Calculated properties

- YbCuTeF (space group P4/nmm): r²SCAN atomic volume 18.7 Å^3/atom
- B1 Ca1 Pt4 (space group P6/mmm, No. 191): r²SCAN atomic volume 16.2 Å^3/atom